Simulation summary

Within GGA-PBE, Ti₂YScO₆ (P3m1) (under 3 GPa pressure) is found to have an a-axis lattice constant of 3.408 Å, a cell parameter along the c axis of 11.11 Å, a ρ of 4.838 g/cm3, a mean NN distance of 2.104 Å, a shortest Ti nearest-neighbour distance of 1.999 Å and a d_max from Ti to its first coordination shell of 2.069 Å.
Ge₂Bi₂SeTe₄ (Cm) (biaxial ε_∥ = +3%, (001) plane) was studied in GGA-PBEsol, where its a-axis lattice constant equals 13.85 Å, its unit cell dimension b equals 6.223 Å, its cell parameter along the c axis equals 9.428 Å, its ρ equals 6.673 g/cm3, its mean NN distance equals 2.819 Å and its shortest Se nearest-neighbour distance equals 2.817 Å.
Within GGA-PBEsol, ordered ZnS₀.₅Se₀.₅ (P3m1) is found to have an a-axis lattice constant of 3.885 Å, a cell parameter along the c axis of 19.09 Å, a ρ of 4.827 g/cm3, a mean NN distance of 2.363 Å, a shortest S nearest-neighbour distance of 2.316 Å and a d_max from S to its first coordination shell of 2.358 Å.
Within GGA-PBEsol, BaBi₂HfO₆ (R32) (under 6 GPa pressure) is found to have an a-axis lattice constant of 6.114 Å, a cell parameter along the c axis of 14.36 Å, a ρ of 8.889 g/cm3, a mean NN distance of 2.131 Å and a Bi-site bond length averaged over the 6 nearest neighbours of 2.307 Å.
Within GGA-PBEsol, Hf₂Nb₂CrN₅ (I4/mmm) (biaxial ε_∥ = +2.4%, (001) plane) is found to have an a-axis lattice constant of 3.182 Å, a cell parameter along the c axis of 21.58 Å, a ρ of 10.11 g/cm3, a mean NN distance of 2.109 Å, a shortest N nearest-neighbour distance of 2.027 Å and a d_max from N to its first coordination shell of 2.277 Å.
Within r²SCAN, InBSb2 (R3m) (at 3 GPa) is found to have an a-axis lattice constant of 4.059 Å, a cell parameter along the c axis of 21.03 Å, a ρ of 6.128 g/cm3 and a mean NN distance of 2.410 Å.
BaSrTe₂O₆ (Pm) was studied in LDA, where its a-axis lattice constant equals 4.304 Å, its unit cell dimension b equals 5.844 Å, its cell parameter along the c axis equals 6.842 Å, its ρ equals 5.776 g/cm3, its mean NN distance equals 2.033 Å and its cell angle beta (conventional cell) equals 105.8 deg.
Within GGA-PBE, a nanosheet of Sn₂NBr (+1.6% in-plane uniaxial strain perpendicular to the shortest lattice vector) is found to have an a-axis lattice constant of 3.668 Å, a unit cell dimension b of 4.818 Å, a mean NN distance of 2.385 Å, a thickness t measured between outermost atomic centres of 8.604 Å, a shortest N nearest-neighbour distance of 2.224 Å and a d_max from N to its first coordination shell of 2.293 Å.